Simulation summary

SiH2I2* dissociating to SiHI2* and H* on δ-Ni2Si(100) (b < a < c), Ni-terminated and precovered with 22.9 Ni/nm² (slab cell with a surface area of 1.05 nm²) was studied in harmonic transition-state theory on RPBE//rev-vdW-DF2 (remark: an adsorbed state may be short-lived; the saddle is mainly another motion than the bond's breaking; further bonds break past the saddle), where its log10 kb (s⁻¹ per site, unit coverages) at 300 °C equals -3.8.
Within harmonic transition-state theory on rev-vdW-DF2, the reaction Ru(Me-amd)2(CO)2* + O* → Ru(Me-amd)(CO)2* + CH3NC(CH3)(O)NCH3* on Ru(0001) (Me-amd: N,N'-dimethylacetamidinate) (remark: this method missed its lab check on barriers; a ligand is bound by another atom than usual; the saddle is only one stage's, and another may be higher; the barrier may be far too high, as the path may not begin at the reactant's lowest pose; DFT didn't follow the whole path) is found to have a log10 kb (s⁻¹ per site, unit coverages) at 300 °C of -2.2.
Within harmonic transition-state theory on RPBE//rev-vdW-DF2, HI* → H* + I* on F-precovered Ir(111) (13.6 F/nm²) (slab cell with a surface area of 1.03 nm²) is found to have a log10 kb (s⁻¹ per site, unit coverages) at 300 °C of 7.3.
the dissociation SiH2I2* → SiHI2* + H* on the mixed Ru/Si-terminated RuSi(110) surface (CsCl structure) precovered with 6.2 CO per nm² (slab cell with a surface area of 0.97 nm²) was studied in harmonic transition-state theory on optB88-vdW//rev-vdW-DF2 (remark: the same calculation in rev-vdW-DF2 missed its lab check on clean surfaces' barriers), where its log10 kb (s⁻¹ per site, unit coverages) at 300 °C equals 3.7 and its log10 γ (reaction probability per gas-phase collision with the surface, no blocking by the layer, 300 °C) equals -0.9.
Within harmonic transition-state theory on optB88-vdW//rev-vdW-DF2, the reaction Pt(MeCp)* → Pt(cyclo[C(CH2)CHCHCHCH])* + H* on Pt(111) (remark: the same calculation in rev-vdW-DF2 missed its lab check on barriers; an adsorbate's ring lies on the surface, and has nearly left its metal; the barrier may be too low, as DFT didn't follow the whole path) is found to have a log10 kb (s⁻¹ per site, unit coverages) at 300 °C of 7.3.
Within harmonic transition-state theory on rev-vdW-DF2, MoOBr* → MoBr* + O* on Si-terminated Mo3Si(110) with 8.9 O nm⁻² preadsorbed (slab cell with a surface area of 1.35 nm²) (remark: this method missed its lab check on clean surfaces' barriers; the surface itself rearranges; the layer rearranges into a lower form than its reference; the layer has a lower arrangement that the search missed; the layer rearranges into a higher form than its reference, and a lower one may exist) is found to have a log10 kb (s⁻¹ per site, unit coverages) at 300 °C of 5.8.
CH3OH* → CH2OH* + H* on Mo(110) already carrying 5.3 × 10¹⁴ Cl adatoms/cm² (slab cell with a surface area of 1.12 nm²) was studied in harmonic transition-state theory on rev-vdW-DF2 (remark: this method missed its lab check on clean surfaces' barriers; the layer rearranges into a higher form than its reference, and a lower one may exist; the barrier may be too high, as the path starts above the reactants' lowest state), where its log10 kb (s⁻¹ per site, unit coverages) at 300 °C equals 4.7.
the reaction Al(N(CH3)2)3Cl* → Al(N(CH3)2)3* + Cl* on Al/Cu-terminated θ-CuAl2(101) was studied in harmonic transition-state theory on rev-vdW-DF2 (remark: this method missed its lab check on barriers), where its log10 kb (s⁻¹ per site, unit coverages) at 300 °C equals 4.5.
Within harmonic transition-state theory on r2SCAN+rVV10//rev-vdW-DF2, the reaction Rh(CH2CHCH2)3* + H* → Rh(CH2CHCH2)2* + CH3CHCH2* on Rh(100) (remark: the same calculation in rev-vdW-DF2 missed its lab check on barriers; the saddle is only one stage's, and another may be higher; the barrier may be far too high, as the path may not begin at the reactant's lowest pose; the path may not begin at the reactant's pose; DFT didn't follow the whole path; the saddle is mainly another motion than the bond's breaking) is found to have a log10 kb (s⁻¹ per site, unit coverages) at 300 °C of -0.2.
the reaction CH2C(C)CH2* → CH2C(C)CH* + H* on Al-terminated RuAl(100) precovered with 1.9 tmm per nm² (1.07 nm² cell, tmm: trimethylenemethane) was studied in harmonic transition-state theory on RPBE//rev-vdW-DF2, where its log10 kb (s⁻¹ per site, unit coverages) at 300 °C equals 9.0.
the elementary step CNH* → CN* + H* on the Si-precovered (15.3 per nm²) Si-terminated IrSi(011) surface, axes b < a < c (slab cell with a surface area of 1.57 nm²) was studied in harmonic transition-state theory on rev-vdW-DF2 (remark: this method missed its lab check on clean surfaces' barriers; the surface itself rearranges; the barrier may be far too high, as the path may not begin at the reactant's lowest pose; the layer is metastable), where its log10 kb (s⁻¹ per site, unit coverages) at 300 °C equals -0.2.
the reaction MoCp2* → Mo(cyclo[CCHCHCHCH])(Cp)* + H* on Mo/Si-terminated tetragonal MoSi2(110) was studied in harmonic transition-state theory on r2SCAN+rVV10//rev-vdW-DF2 (remark: the same calculation in rev-vdW-DF2 missed its lab check on barriers; an adsorbate's ring lies on the surface, and has nearly left its metal), where its log10 kb (s⁻¹ per site, unit coverages) at 300 °C equals 7.6.